Crystal & Space group & Case & Method & Remark & me* [m_e] \\
\hline
Cu1 Li2 Na1 S2 & P-6m2 & - & DFT-PBE & - & 0.13 \\
ferruccite (sodium borofluoride) & - & - & DFT-PBEsol & - & 0.63 \\
Al1 In1 Mg1 O4 & R3m & - & DFT-r2SCAN & - & 0.33 \\
Mo3 Te8 W1 & Imm2 & +4.5% shear strain between [001] and [010] & rev-vdW-DF2 & doubtful & 0.48 \\
Ba1 Hf2 O6 Sr1 & Imm2 & - & DFT (LDA) & - & 0.57 \\
Mo1 Te4 W1 & P-6m2 & - & DFT (LDA) & - & 0.46 \\
Al4 As3 P1 & Cm & on the lattice of Ga4PAs3 & LAK & doubtful & 0.37 \\
Si3GeN4SeO & P1 & - & DFT (LDA) & - & 0.69 \\
BST 50/50 & I4mm & +1.5% shear strain between [001] and [100] & DFT-PBE & - & 0.78 \\
Cs1 Hg1 Se3 Y1 & Cmcm & +2% biaxial strain in the (001) plane & DFT-PBEsol & - & 0.21 \\
Cl4 Cs1 In1 & P42/nmc & - & DFT-PBEsol & - & 0.60 \\
Cu2 Ga1 O4 Sc1 & P-3m1 & - & DFT-PBEsol & - & 0.46 \\